Calculated properties

DD-RSH-CAM run on cassiterite (stannic oxide), carbon substitutional on tin (C(Sn)) finished: nearest-neighbour C–O distance, charge state +1 = 1.28 Å, carbon displacement from the lattice site in the +1 charge state = 1.25 Å, nearest-neighbour C–O distance, charge state 0 = 1.28 Å, carbon displacement from the lattice site in the 0 charge state = 1.25 Å
transition-state theory on HSE06-D3(BJ)//r2SCAN+rVV10 run on SiOCH, modeled as methylated amorphous SiO₂ with 2.8 Si-CH₃ and 1.4 OH per nm², reaction [C5H9N2]* + RuO4 → [C5H9N2]O2RuO2* at a full inhibitor layer of 1,3-dimethylimidazol-2-ylidene (bound by IMe + H* → C5H9N2*; 0.7 per nm²), A = 1.45 nm², P = 10 Pa (remark: not checked against measurements; a product has no bond to the surface, and might desorb; an unconfirmed saddle; one patch of a glass that a learned potential made; the product can fall back, so it assumes a further step that takes 1 s; the slab may have a lower form; with estimated vibrations) finished: log10 of the site-normalized net reaction rate in s⁻¹ at 150 °C, with competing channels neglected = -2.3, log10 of the site-normalized net reaction rate in s⁻¹ at 250 °C, with competing channels neglected = -1.8, log10 of the site-normalized net reaction rate in s⁻¹ at 350 °C, with competing channels neglected = -1.4
r2SCAN+rVV10 run on clean GaN(0001)-(2×2) with Ga adatoms, reaction GaH(g) → GaH* (adsorption of a growth species), slab model with a 1.05 nm² lateral cell (remark: not checked against measurements) finished: ΔE_ads (negative when energetically favorable) = -2.95 eV
B2GP-PLYP-D3(BJ)//ωB97X-D3(BJ) run on gas-phase dissociative electron attachment e⁻ + SiCl2(OEt) → SiCl(OEt)⁻ + Cl (remark: not checked against measurements) finished: thermodynamic energy threshold E_thr at 0 K = 2.29 eV
r2SCAN+rVV10 run on epitaxial Au film lattice-matched in plane to bare W-terminated WC(0001) finished: biaxial coherency strain relative to the film's own unstrained face-centered cubic (111) plane (positive in tension) = 0.3 %
scalar-relativistic CCSD(T) run on He–Y pair (neutral atoms, isolated), state: lowest found, energy reference: free atoms (remark: not checked against measurements) finished: pair interaction energy at an interatomic distance of 0.07 Å = 9328.1 eV, pair interaction energy at an interatomic distance of 0.1 Å = 5462.6 eV, pair interaction energy at an interatomic distance of 0.125 Å = 3793.3 eV, pair interaction energy at an interatomic distance of 0.15 Å = 2751.2 eV, pair interaction energy at an interatomic distance of 0.2 Å = 1591.6 eV, pair interaction energy at an interatomic distance of 0.25 Å = 1020.5 eV
r2SCAN+rVV10 run on one Li atom adsorbed on suspended graphene with an SW(55-77) defect, at the first-order saddle point of the penetration path (remark: the spin state depends on the k-mesh) finished: m_Hirshfeld(Li) = 0.01 μB, total spin moment M_tot = 0 μB
DFT (r2SCAN) run on low-density a-InGaZnO₄ model with ρ = 5.53 g·cm⁻³, O atom (bonded to 2 Ga and 1 Zn; 2.85 Å from the defect) at an O vacancy holding one H (charge +1; as H on metal; the missing O was bonded to 1 In, 2 Ga and 1 Zn; nearest metals Ga at 1.7 Å, In at 2.5 Å, Ga at 2.6 Å, Zn at 2.7 Å and Ga at 3.4 Å) (remark: not checked against measurements; a learned potential made the glass; without the cell's charged background, about 0.2 eV higher per unit of positive charge; with the core hole its sign may differ) finished: O 1s XPS binding energy shift (initial-state approximation) referenced to the mean of all O sites in the defect-free film = 0.32 eV, initial-state chemical shift of the O 1s XPS binding energy from the same atom's defect-free value = -0.19 eV
scalar-relativistic PBE0 run on an isolated pair of neutral Ti and Se atoms, lowest electronic state found, relative to the separate atoms (remark: not checked against measurements) finished: pair interaction energy at an interatomic distance of 1.2 Å = 46.11 eV, pair interaction energy at an interatomic distance of 1.3 Å = 29.61 eV, pair interaction energy at an interatomic distance of 1.4 Å = 18.31 eV, pair interaction energy at an interatomic distance of 1.5 Å = 10.25 eV, pair interaction energy at an interatomic distance of 1.6 Å = 4.768 eV, pair interaction energy at an interatomic distance of 1.8 Å = -1.335 eV
ωB97M-V/SMD//B3LYP-D4 with 12 explicit outer waters plus a DLPNO-CCSD(T) correction found without them run on the aqueous equilibrium [Al(H2O)6]³⁺ + H2NSO3⁻ ⇌ [Al(H2NSO3)(H2O)5]²⁺ + H2O, ligand, in any protonation state: sulfamate (remark: the same calculation in ωB97M-V/SMD missed its lab check; the method's mean absolute error on like measurements is 2.3 log units) finished: log10 of the complex formation constant at 25 °C = -1.6
PBEsol ΔSCF on r2SCAN+rVV10 geometries run on clean Co(0001), C atom (in C6H6N; bonded to H and 2 C, and to 2 Co of the surface) of the adsorbed product of the step aniline → NHPh* + H* (aniline dissociates at a bond to H), 1.19 nm⁻² coverage (remark: its lab check passed, but had no case like this; the product may have lower forms) finished: C 1s core-level binding energy relative to EF (calibrated against one experimental peak) = 284.73 eV
harmonic transition-state theory on RPBE//rev-vdW-DF2 run on CO₂* → CO* + O* on the Si-terminated TaSi₂(10-12) surface (remark: the surface itself rearranges) finished: lg(k_rev/s⁻¹) at 300 °C, site-normalised, unit coverages = -3.5
RPBE run on diffusion of the Cu vacancy along the metastable form of the coincidence interface of Al-terminated θ-CuAl2(001) with N-terminated WC-type TaN(0001), lattices matched 3:15 by surface cells, in-plane rotation 15°, TaN lattice strained to fit by 0.1% and -3.7% (remark: the same calculation in r2SCAN missed its lab check; an idealized interface; the clean interface may be only metastable; a lower structure may exist) finished: migration barrier along [010] = 0.86 eV, migration barrier along [-100] = 0.86 eV, minimum migration barrier over directions, relative to the bulk value = 0.20 eV, migration barrier in the easiest direction minus the bulk's, plus the segregation energy = -0.52 eV
r2SCAN-D4//ωB97X-D3(BJ) run on gas-phase dissociative ionization e⁻ + SnCl2(NMe3) → SnCl2⁺ + NMe3 + 2 e⁻ (remark: not checked against measurements) finished: thermodynamic energy threshold E_thr at 0 K = 10.98 eV
rev-vdW-DF2 run on CHCHCH on N/Ti-terminated TiN(100) finished: adsorbate net charge from Bader charge analysis = -1.01 e, change in work function due to adsorption of one adsorbate per 1.07 nm² = 0.68 eV, largest harmonic frequency of the adsorbed species = 2946 cm^-1
DFT (r2SCAN) run on RhAl (rhodium aluminide) (Pm-3m), Nb substituting for Rh at the (110) antiphase boundary, shift vector 1/2[1-11], laterally offset from the ideal fault structure (remark: not checked against measurements; the guest's magnetic state differs between sites) finished: segregation energy at the site closest to the fault plane (negative = bound) = -0.635 eV
hybrid DFT (HSE06) run on oxygen-vacancy–nitrogen complex near the interface of an amorphous Al₂O₃ film on amorphous InGaZn₄O₇, in the amorphous Al₂O₃, 0.7 Å away from interface 1 (remark: one site in one model; shallow levels aren't counted) finished: thermodynamically stable charge state with EF at the valence band maximum of amorphous InGaZn₄O₇ = 1 e, stable defect charge for the Fermi level at the bottom of the conduction band of amorphous InGaZn₄O₇ = -1 e
DFT (r2SCAN) run on Pca2₁ HfO₂ with 9.38% Ti on the cation sites, mechanically free, single Hf₂₉Ti₃O₆₄ SQS, monodomain, long axis as 1, polarization as 3, sign of P taken from the fluorite reference (remark: not checked against measurements) finished: stiffness matrix element C44 = 88 GPa, stiffness matrix element C55 = 74 GPa, stiffness matrix element C66 = 124 GPa
PBE0-D3(BJ) run on gaseous GeCl4(OH2) finished: electric dipole moment = 1.80 D, HOMO energy, E_HOMO = -9.15 eV, computed E_gap (HOMO-LUMO) = 6.73 eV, zero point energy = 74.9 kJ/mol, S°(298 K) = 453 J/(mol K), harmonic wavenumber of the strongest infrared band = 150 cm^-1
ωB97M-V//ωB97X-D3(BJ) run on gas-phase dissociation SnEtCl⁺ → SnEt + Cl⁺ (remark: not checked against measurements) finished: energy change on dissociation at 0 K = 8.86 eV
DFT (r2SCAN) run on TiAl (P4/mmm), interstitial F, most stable site, F next to 1 Al and 4 Ti (remark: run without spin, though r2SCAN would give the crystal moments) finished: ħω_min of the three F normal modes (frozen host) = 39 meV, second-lowest of the three local vibrational mode energies of F (host atoms fixed) = 39 meV, vibrational quantum hν of F in a rigid host (stiffest of three modes) = 55 meV
HSE06-D3(BJ)//r2SCAN+rVV10 run on amorphous TiO2 with 4.1 OH per nm², carrying the product of O-H* + MoF6 → O-MoF5* + HF (with that O pulled off the surface in the product's settled form), reaction MoOF5* + H2 → MoHOF4* + HF, 1.46 nm² of surface per supercell (remark: not checked against measurements; one patch of a glass that a learned potential made; the precursor's own reaction is doubtful; the reference surface relaxed to a lower form; the surface rearranged as it relaxed) finished: ΔETS (vs. separated reactants) = 1.49 eV, reaction energy to the adsorbed products, relative to the separated reactants = 0.93 eV, overall energy change of reaction from isolated reactants to isolated products = 1.29 eV, annealed-surface reaction energy, separated reactants to separated products = 1.08 eV, energy cost of desorbing the volatile by-product = 0.36 eV
PBEsol on HSE06 geometries run on AlN (aluminum nitride), antisite nitrogen on the aluminum sublattice (N(Al)), charge +3, spin 1/2, about Cs symmetry, nucleus: Al with 4 N at 1.88 to 1.90 Å, 4.6 Å from the atom with the most spin, mean of 2 alike (remark: the isotropic part lacks core polarization) finished: ²⁷Al Fermi contact coupling A_iso = 5.63 MHz, ²⁷Al anisotropic hyperfine constant b (A∥ = a + 2b) = 1.62 MHz
r2SCAN+rVV10 run on clean Ru(0001), reaction HfCp(NMe2)3 → C11H22HfN3* + H* (by C-H scission; HfCp(NMe2)3 = (cyclopentadienyl)tris(dimethylamido)hafnium) at a full inhibitor layer of butanoic acid (bound by nPrCOOH → C4H7O2* + ½ H2; 6.3 per nm²), 1.57 nm² of surface per supercell (remark: not checked against measurements; a surface atom is drawn up, over an unknown barrier; from a constrained structure, not a true saddle) finished: ΔETS (vs. separated reactants) = 7.64 eV, activation energy from the adsorbed state = 8.26 eV, change in transition-state energy on inhibition, inhibited minus uninhibited, most favourable site on each surface = 10.69 eV
HSE06 on r2SCAN geometries run on amorphous In-Ga-Zn oxide (In:Ga:Zn = 4:1:1), In atom (with a share of the trapped electrons; neighbours O at 2.11, 2.14, 2.26 and 2.35 Å; H at 2.25 Å; nearest metal In at 2.90 Å; 1.99 Å from the defect) at an O vacancy holding one H (charge -1; as H on metal; the missing O was bonded to 4 In; nearest metals In at 1.8 Å, In at 2.0 Å, In at 2.6 Å, In at 2.8 Å and In at 3.4 Å) (remark: such values missed their lab check, which had only other elements; a learned potential made the glass; it may ionize in a larger cell; metals trap two of the electrons, and in HSE06 such forms are almost never as stable as charge +1; the sign means little, as η is near 1) finished: C_Q(¹¹⁵In) = 117 MHz, quadrupolar asymmetry parameter ηQ = 0.96
RPBE//r2SCAN+rVV10 run on monolayer MoS₂ with 8.6 × 10¹⁴ cm⁻² of adsorbed oxygen, periodic surface cell, 1.40 nm² in area (remark: a rebuilt layer, which a real surface needn't reach) finished: E_vac(modified) − E_vac(unmodified), each relative to the potential deep in the slab = 1.14 eV
r2SCAN with a full core hole run on amorphous In-Ga-Zn-O (In:Ga:Zn = 1:1:4), O atom (neighbours Zn at 2.01 Å (which has 4 O), Zn at 2.03 Å (4 O), In at 2.14 Å (5 O), In at 2.22 Å (5 O)), defect-free, melt-quenched sample 1, broadened by 1 eV, energy scale aligned to the experimental peak of ZnO (remark: not checked against measurements; a learned potential made the glass) finished: X-ray absorption cross-section σ at O K-edge peak 1 of 2 = 1.20 Mb, O K-edge XAS intensity at the top of peak 2 of 2 (as a cross section) = 0.32 Mb
r2SCAN+rVV10 with HSE06 band edges run on wurtzite cadmium sulphide (P6₃mc), germanium substitutional on sulfur (Ge(S)) (remark: a charge may not be stable; such peaks were too low in GaN) finished: luminescence band maximum for radiative capture of an electron by the defect with charge +1 = 0.72 eV
DFT (LDA) run on rutile (110) TiO₂/SiO₂ SL, 2 and 2 cation planes in turn, stress-free, space group Pma2, the ideal rutile cell's axes a ≤ b, single domain at 0 K and fixed strain (remark: the same calculation in r2SCAN+rVV10 missed its lab check; functionals disagree on whether it's polar; the cell is polar, so this may be a frozen ferroelectric's response; its symmetry isn't settled; undoped rutile TiO2 comes out much too soft) finished: mean static dielectric constant ε0 = 386, out-of-plane εs = 23.1, static relative permittivity along the a axis = 29.8, static permittivity εb = 29.8, static relative permittivity along the c axis = 1100
scalar-relativistic r2SCAN run on an isolated pair of neutral I and Hg atoms, lowest electronic state found finished: HOMO energy at 0.4 Å = -4.07 eV, HOMO energy at 0.45 Å = -3.69 eV, HOMO energy at 0.5 Å = -3.68 eV, HOMO energy at 0.6 Å = -3.84 eV, HOMO energy at 0.7 Å = -2.41 eV, HOMO energy at 0.8 Å = -2.15 eV
transition-state theory on rev-vdW-DF2//r2SCAN+rVV10 run on silicon (100) surface, 2×1 dimer reconstruction, with one hydrogen atom on each dimer atom, reaction Si-H* + TiBr4 → Si-TiBr3* + HBr, A = 1.18 nm², P = 10 Pa (remark: this method missed its lab check on sticking probabilities; with estimated vibrations) finished: log10 k_fwd (k_fwd in s⁻¹, adsorbed reactant) at 250 °C = -2.8
ωB97M-V//ωB97X-D3(BJ) run on gas-phase dissociation BMe⁺ → B⁺ + CH3 (remark: not checked against measurements) finished: energy change on dissociation at 0 K = 3.51 eV